| compound | space group | theory | volume [Å³ per atom] |
|---|---|---|---|
| K2AgPS4 | P-1, No. 2 | r2SCAN+rVV10 | 25 |
| C18H14N2O6 | P-1 | r2SCAN+rVV10 | 9 |